Computed values

- the reaction cyclo[CH(SiCl3)CHCHCHCH]* → (Cp)* + SiCl3* on Si/Ti-terminated Ti5Si3(0001): rev-vdW-DF2 (remark: this method missed its lab check; the program warned about an electronic state; only an estimate, as no saddle converged; further bonds break past the saddle) activation energy from the adsorbed reactant 0.42 eV, transition-state energy referenced to the vapour-phase reactant -1.88 eV
- reaction Rh(hfac)(CO)2* → Rh(CO)2* + hfac* on Rh(111) precovered with 15.9 Zn per nm², 1.57 nm² cell, hfac: hexafluoroacetylacetonate: rev-vdW-DF2 (remark: this method missed its lab check on clean surfaces' barriers) activation energy from the adsorbed reactant 0.43 eV, transition-state energy referenced to the vapour-phase reactant -0.52 eV, change in transition-state energy from the clean surface, with both energies relative to the gas 2.00 eV
- isomerization of the cyclic adsorbate cyclo[C(CH₂C)CHCHCHCH]* to ring-opened CHCHCHCHCCH₂C* on Ir(100): RPBE//rev-vdW-DF2 activation energy from the adsorbed reactant 1.13 eV
- reaction SiCl* → Cl* + Si* on Si-terminated NbSi2(10-12) precovered with 3.9 N per nm², 1.53 nm² cell: rev-vdW-DF2 (remark: this method missed its lab check on clean surfaces' barriers; the surface itself rearranges; the layer has a lower arrangement that the search missed; the search may have missed a lower arrangement of the layer) activation energy from the adsorbed reactant 0.41 eV
- reaction Zr(MeCp)(CH3)* → Zr(MeCp)* + CH3* on Al-terminated D023-ZrAl3(110): rev-vdW-DF2 (remark: this method missed its lab check) activation energy from the adsorbed reactant 0.53 eV
- the reaction Hf(CH3O)(MeCp)2(CH3)(NH2)* → Hf(CH3O)(MeCp)2(CH3)* + NH2* on Hf/N-terminated HfN(100): r2SCAN+rVV10//rev-vdW-DF2 (remark: the same calculation in rev-vdW-DF2 missed its lab check) activation energy from the adsorbed reactant 1.20 eV
- splitting of adsorbed SiClN(C(CH₃)(NCH₃))(CH₃) into surface-bound SiCl and N,N'-dimethylacetamidinate fragments on the CoSi₂(110) face terminated by both cobalt and silicon, Me-amd: N,N'-dimethylacetamidinate: optB88-vdW//rev-vdW-DF2 (remark: the same calculation in rev-vdW-DF2 missed its lab check) activation energy from the adsorbed reactant 0.48 eV
- the reaction SiHBr3* → SiHBr2* + Br* on Si/Ti-terminated C54-TiSi2(131) (axes a < b < c): RPBE//rev-vdW-DF2 (remark: it probably has a faster way to split; further bonds break past the saddle) activation energy from the adsorbed reactant 0.08 eV, transition-state energy referenced to the vapour-phase reactant -0.09 eV
- reaction Ni(cyclo[CCHCHCHCH])(Cp)* → Ni(Cp)* + cyclo[CCHCHCHCH]* on Al-terminated Ni2Al3(10-11): rev-vdW-DF2 (remark: this method missed its lab check; the barrier may be too low, as DFT didn't follow the whole path) activation energy from the adsorbed reactant 0.31 eV
- reaction Al(CH3CH(CH2)CH3)2(Me-amd)* → Al(CH3CH(CH2)CH3)(Me-amd)* + CH3CH(CH2)CH3* on Al/Cu-terminated η2-CuAl(001) (axes b < c < a), Me-amd: N,N'-dimethylacetamidinate: r2SCAN+rVV10//rev-vdW-DF2 (remark: the same calculation in rev-vdW-DF2 missed its lab check) activation energy from the adsorbed reactant 0.33 eV, transition-state energy referenced to the vapour-phase reactant -1.76 eV
- decomposition of adsorbed MoO(OH)I₂ to adsorbed MoOI₂ and adsorbed OH on the Mo(111) surface: rev-vdW-DF2 (remark: this method missed its lab check) activation energy from the adsorbed reactant 0.34 eV
- surface reaction CH₃OH(ads) → CH₃(ads) + OH(ads) on CO-covered Ru(0001) (5.9 CO per nm²), 1.02 nm² cell: r2SCAN+rVV10//rev-vdW-DF2 (remark: the same calculation in rev-vdW-DF2 missed its lab check on clean surfaces' barriers) activation energy from the adsorbed reactant 1.94 eV, reverse activation barrier from the separately adsorbed products 2.84 eV, transition-state energy referenced to the vapour-phase reactant 0.72 eV, change in transition-state energy from the clean surface, with both energies relative to the gas -0.19 eV
- reaction NiCp(NO)* → Ni(NO)* + (Cp)* on Ni/Si-terminated NiSi(111) precovered with 5.2 CH3 per nm², 1.16 nm² cell: optB88-vdW//rev-vdW-DF2 (remark: the same calculation in rev-vdW-DF2 missed its lab check on clean surfaces' barriers; the layer rearranges into a higher form than its reference, and a lower one may exist; an adsorbed state may be short-lived; a lower path may have been missed) activation energy from the adsorbed reactant 1.74 eV
- reaction SiH₃CH₃* → SiH₂CH₃* + H* on Ni-terminated δ-Ni₂Si(100) (axes b < a < c) precovered with 13.4 Si per nm², 1.05 nm² cell: optB88-vdW//rev-vdW-DF2 (remark: the same calculation in rev-vdW-DF2 missed its lab check on clean surfaces' barriers; the surface itself rearranges) activation energy from the adsorbed reactant 0.74 eV, reverse activation barrier from the separately adsorbed products 1.90 eV, transition-state energy referenced to the vapour-phase reactant 0.28 eV
- SiH₂Cl₂* → SiHCl₂* + H* step on a CoSi(100) slab with Co/Si termination and 2.6 acac per nm² already adsorbed, 1.56 nm² cell, acac: acetylacetonate: rev-vdW-DF2 (remark: this method missed its lab check on clean surfaces' barriers; it may split as it lands) activation energy from the adsorbed reactant 0.26 eV
- Ni(iPr-amd)2(ads) → Ni(CH₃CH(CH₂)NC(CH₃)NCH(CH₃)CH₃)(iPr-amd)(ads) + H(ads) on C₂H₅-precovered (4.9 per nm²) Al/Ni-terminated NiAl(110), 1.64 nm² cell, iPr-amd: N,N'-diisopropylacetamidinate: rev-vdW-DF2 (remark: this method missed its lab check on clean surfaces' barriers; the barrier may be too high, as the path starts above the reactants' lowest state) activation energy from the adsorbed reactant 2.21 eV, transition-state energy referenced to the vapour-phase reactant 1.28 eV